Computed values

| compound | space group | case | method | remark | result | experimental value |
|---|---|---|---|---|---|---|
| Ba$_{2}$VPtO$_{6}$ | Fm$\bar{3}$m | - | PBE+U | - | E$_{f}$ -2.34 eV per atom | - |
| Na$_{6}$ZnS$_{4}$ | P6$_{3}$mc | - | r2SCAN | - | hole conductivity effective mass (directional harmonic mean) 0.817 m_0 | - |
| Mg3ZnO4 | C2/m | +1.5% biaxial strain in the (001) plane | optB88-vdW | - | volume 9.9 Å³/atom | - |
| AgGaSSe | P3m1 | on the lattice of InGaSSe | PBE+D3(BJ) | - | N(E) within ~0.2 eV of E$_{F}$ 0.714 states/eV per atom | - |
| Al4PAs3 | Pmm2 | on the lattice of Ga4PAs3 | r2SCAN | - | K$_{0}$ 82 GPa | - |
| Cs$_{2}$Sn$_{2}$Cl$_{3}$I$_{3}$ | P$\bar{4}$m2 | - | PBEsol | - | volume 40.3 Å³/atom | - |
| zinc-blende ZnTe | - | - | SevenNet-0 (machine-learned potential) | - | isotropic aggregate V$_{P}$ 3.428 km/s; shear sound speed (polycrystalline) 1.702 km/s; θ$_{D}$ from elastic constants 183.9 K | longitudinal speed of sound = 3.8 km/s (298 K), Debye temperature = 225 K (cubic, single crystal) |
| HfTi$_{7}$Si$_{7}$Ge | Pm | - | AM05 | doubtful: it includes the strain energy of another functional's geometry | E$_{f}$ -0.85 eV per atom | - |